HSE06 gives copper mercury lead selenide (Cu$_{2}$HgPbSe$_{4}$) (#121) a ΔH$_{f}$ of -0.3 eV/atom. r2SCAN+SOC gives barium gold boride (BaAu$_{3}$B$_{2}$) (#191) an average DOS within approximately ±0.2 eV of the Fermi level of 0.356 states/eV per atom.